At the r2SCAN ΔSCF on r2SCAN+rVV10 geometries level, a Cl atom (bonded to Ti, and to Si of the surface; one of 2 alike) of intact adsorbed TiCl4 on adsorbate-free CoSi₂(111) cut to expose an intact Si-Co-Si sandwich layer (adsorbed at an areal density of 0.91/nm²) (remark: its lab check passed, but had no case like this; at best metastable, as a reacted form is lower) shows a Cl 2p3/2 binding energy (referenced to the Fermi level, calibrated to one measured line) of 198.76 eV.

At the HSE06 level, interstitial H near the interface of amorphous HfO2 on amorphous Al2O3 (1.9 Å into the amorphous Al2O3 from interface 2, bonded to 1 O at charge +1, bonded to 2 Hf at charge -1, Fermi level at the VBM of amorphous HfO2, against H2 molecules) (remark: one site in one model; the H stays a proton, with its electrons on the stack's own atoms; not checked against measurements) shows an E_f (q = 0) of 1.70 eV.

At the r2SCAN level, a Zn atom (bonded to 4 O; 2.65 Å from the defect) at interstitial H (charge +1; as a hydroxyl; nearest metals Zn at 2.4 Å, Zn at 2.5 Å, Zn at 2.5 Å, Zn at 2.6 Å and Zn at 2.7 Å) in amorphous indium-zinc oxide (1:5 In:Zn) (remark: such values missed their lab check; a learned potential made the glass; includes a lasting rearrangement of the glass) shows a QCC C_Q for Zn-67 of 29.2 MHz and an asymmetry parameter η of the electric field gradient tensor of 0.31.

According to r2SCAN, a Ga atom (bonded to 6 O; to 4 O without the defect; 2.44 Å from the defect) at interstitial H (charge -1; as a hydroxyl; nearest metals Ga at 2.4 Å, Ga at 2.4 Å, Ga at 2.5 Å, In at 2.7 Å and In at 2.9 Å) in non-crystalline In–Ga–Zn oxide with [In]:[Ga]:[Zn] = 1:4:1 (remark: such values missed their lab check; a learned potential made the glass; metals trap two of the electrons, and in HSE06 such forms are almost never as stable as charge +1; includes a lasting rearrangement of the glass) has a C_Q(⁷¹Ga) of 20.2 MHz and an asymmetry parameter η of the electric field gradient tensor of 0.67.

At the r2SCAN with half a core hole level, an O atom (neighbours Zn at 1.87 Å (which has 4 O), Zn at 1.87 Å (3 O), In at 2.05 Å (5 O); 2.54 Å from the defect) at an O vacancy (charge +2; the missing O was bonded to 1 In, 1 Ga and 1 Zn; nearest metals In at 2.1 Å, Zn at 2.2 Å, Ga at 2.4 Å, Zn at 2.9 Å and Zn at 3.0 Å) in amorphous form of InGaZnO₄ (spectrum broadened by 1 eV, photon energies calibrated using the experimental ZnO peak) (remark: such values missed their lab check; a learned potential made the glass) shows an O K-edge absorption onset at a cross section of 0.25 Mb of 531.40 eV, an E_centroid (O K-edge XAS, 528–548 eV) of 538.92 eV, an O K-edge XAS peak position (1st of 2 peaks) of 536.1 eV and an energy of the 2nd of 2 peaks in the O K-edge XANES of 539.4 eV.

At the r2SCAN level, 4H-SiC:Sb (P63mc, 1.56% of C sites, [Sb] = 7.6×10²⁰ cm⁻³) (periodic array of neutral dopants, site beside 4 Si (hexagonal), at the undoped r2SCAN lattice, a competing form, moved to the site beside 4 Si (quasi-cubic), site symmetry 3m) (remark: not checked against measurements) shows an energy above the ground-state defect configuration with 3m site symmetry of 0.04 eV, a mean nearest-neighbour distance of antimony of 2.316 Å and a distance of Sb from the ideal lattice position of 0.04 Å.

At the PBEsol level, interstitial Ag in diamond cubic Si (space group Fd-3m) (in the lowest form on its migration path) (remark: the same calculation in r2SCAN missed its lab check) shows a diagonal component of the isotropic elastic dipole tensor, P_11 = P_22 = P_33 (charge state +1, E_F at VBM, positive for lattice expansion) of 8.0 eV.

According to ωB97X-D3(BJ), the metathesis reaction HfCl₄ + AlI₃ → HfCl₃I + AlClI₂ in the gas phase has a ΔS of reaction at 1 bar and 298 K of 20.0 J/(mol K) and a ΔZPE of reaction of 0.2 kJ/mol.

At the ωB97M-V//ωB97X-D3(BJ) level, the gas-phase dissociation of the loosely bound CHF₂Cl⁻ complex into CHF₂⁻ and Cl (remark: not checked against measurements) shows a dissociation energy at 0 K of 3.40 eV.

According to ωB97M-V//ωB97X-D3(BJ), TaCl⁻ formation by gas-phase elimination of atomic H from TaHCl⁻ (remark: not checked against measurements; includes a large, rough spin-orbit shift; a ground state's spin is unsure) has a dissociation energy at 0 K of 3.12 eV.

At the r2SCAN level, N on C's site at the C core of the Lomer edge dislocation in SiC (space group F-43m) (Burgers vector 1/2⟨110⟩, line along ⟨110⟩, glide plane (001), core structure: 5/7 ring, one defect per 12.3 Å of line) (remark: this method missed its lab check in Si; the crystal between the cell's cores is strongly sheared) shows a binding energy to the dislocation in charge state +1 (positive = attractive) of 0.95 eV.

According to transition-state theory on r2SCAN+rVV10 (no better than guessing on published processes), the initial uptake of (benzene)(1,3-cyclohexadiene)ruthenium with no inhibitor on bare Ru(0001) surface relative to amorphous Al₂O₃ with 7.2 OH nm⁻² (at 10 Pa precursor) (remark: this method missed its lab check on sticking probabilities; first steps on ideal surfaces, not a film's selectivity; one patch of a glass that a learned potential made; the limits are for a further step that takes 1 s or no time; the slab has a lower form; this approach missed its lab check on selectivity; uptake on Al2O3 may be too low; uptake on Ru(0001) may be too high) has a lower bound on the orders of magnitude by which uptake is faster on Ru(0001) than on Al₂O₃ at 150 °C of 6.0, a lower bound on the orders of magnitude by which uptake is faster on Ru(0001) than on Al₂O₃ at 250 °C of 6.1, a lower bound on the orders of magnitude by which uptake is faster on Ru(0001) than on Al₂O₃ at 350 °C of 6.1, an upper limit of log10 of the uptake rate on Ru(0001) over that on Al₂O₃ at 150 °C of 10.2, an upper limit of log10 of the uptake rate on Ru(0001) over that on Al₂O₃ at 250 °C of 11.9 and an upper limit of log10 of the uptake rate on Ru(0001) over that on Al₂O₃ at 350 °C of 13.1.

At the r2SCAN with HSE06 band edges + a polaron self-interaction correction level, a K atom occupying an Al lattice site (KAl) in ordered In₀.₁₂₅Al₀.₈₇₅N (space group Cm) (chemically ordered alloy, 2a site, 4 N neighbors, mean bond length 1.91 Å) (remark: a lower state may be missing) shows a zero-phonon transition energy for electron capture by the q = -1 defect of 2.22 eV, a reorganisation energy λ for electron capture by a centre of charge -1 of 0.70 eV, a mean phonon energy of the q → q − 1 electron-capture transition with q = -1 of 69 meV, a lower-bound Huang-Rhys factor for capture of an electron by the defect with charge -1 of 10.1, a classical energy barrier to non-radiative electron capture by the defect in charge state -1 of 0.83 eV and a luminescence band width at 300 K for capture of an electron by the defect with charge -1 of 0.55 eV.

At the r2SCAN+rVV10 level, Ce-doped polar orthorhombic Hf₀.₅Zr₀.₅O₂ (Pca2₁) with Ce on 6.25% of cation sites (ε = +1% (biaxial), (001) film, Hf₁₅Zr₁₅Ce₂O₆₄ SQS supercell, uniform P reversal along the tetragonal-mediated path) (remark: the tetragonal structure is no minimum here, so the path may pass by others) shows a mean anion shift relative to the cation sublattice of 0.539 Å and an effective charge per anion over the polarisation reversal path of -1.91 e.

At the r2SCAN+rVV10 level, an unsupported ultrathin film of alpha-phase Ga₂O₃ (corundum, R-3c) consisting of 6 cation layers parallel to (11-20) (indices based on a 5.0 × 5.0 × 13.4 Å unit cell, bare surfaces) (remark: the same calculation in HSE06 missed its lab check; the k-mesh can miss a band edge) shows an ionization energy from the bulk VBM averaged over both surfaces of 8.35 eV.

According to B2GP-PLYP-D3(BJ)//ωB97X-D3(BJ), gaseous Zr(NEtMe)3⁻ (singlet, anion of: tris(ethylmethylamido)zirconium) (remark: more diffuse functions might bind the anion more) has an electronic energy of the triplet state with respect to the singlet state of 0.54 eV.

According to PBE0-D3(BJ)//ωB97X-D3(BJ), gaseous MoCl5(NHMe2) (name: pentachloro(dimethylamine)molybdenum) (remark: not checked against measurements; a ground state's spin is unsure) has an adiabatic ionization energy of 8.53 eV.

At the optB88-vdW//rev-vdW-DF2 level, Ir(CH2CHCH2)3 adsorbed on Ir(111) precovered with 3.7 CH3C per nm² (1.61 nm² cell) (remark: the same calculation in rev-vdW-DF2 missed its lab check on clean surfaces; it binds differently on the clean surface) shows a shift in adsorption energy vs. the clean surface (positive if weaker) of 0.51 eV.

According to RPBE//rev-vdW-DF2, CH₂NCHC(CH₂)O* + O* → CH₂C(O)CHNCH* + OH* on Cu(111) (remark: not checked against measurements) has a reaction energy for separately adsorbed reactants and products of 0.16 eV.

According to r2SCAN-D4//ωB97X-D3(BJ), the gas-phase electron-impact dissociative ionization IrCl(OH) + e⁻ → OH⁺ + IrCl + 2e⁻ (remark: not checked against measurements) has a reaction threshold energy from thermochemistry at 0 K of 16.98 eV.

According to r2SCAN, Cu solute at the Σ3 (111)[1-10] STGB in fcc Rh (substituting for Rh in the grain-boundary plane, one solute per 0.75 nm² of GB area) (remark: this method missed its lab check) has a solute binding energy relative to a substitutional site in bulk Rh, negative if bound of -0.11 eV.

According to r2SCAN, L12 TiRh₃ (r²SCAN geometry) has a Sharvin conductance per unit area through the (001) plane of 1.06 ×10¹⁵ S/m², a Sharvin conductance per unit area through the (110) plane of 1.04 ×10¹⁵ S/m² and a Sharvin conductance per unit area through the (111) plane of 1.06 ×10¹⁵ S/m².

According to ωB97M-V without VV10//ωB97X-D3(BJ), gaseous MoO2Cl2(AsH3) (name: (arsine)dichlorodioxomolybdenum) (remark: not checked against measurements) has a mean static electronic polarizability volume α′ of 16.0 Å^3.

At the HSE06 on r2SCAN geometries level, an O atom (of a hydroxyl; neighbours Ga at 1.90 Å (which has 4 O), Zn at 2.04 Å (4 O); H at 0.981 Å; 0.98 Å from the defect) at interstitial H (charge +1; as a hydroxyl; nearest metals Ga at 2.4 Å, Zn at 2.6 Å, In at 2.6 Å, Ga at 3.1 Å and Ga at 3.5 Å) in non-crystalline In–Ga–Zn oxide with [In]:[Ga]:[Zn] = 1:1:4 (remark: such values missed their lab check; a learned potential made the glass) shows a C_Q(¹⁷O) of -5.59 MHz and an asymmetry parameter η of the electric field gradient tensor of 0.85.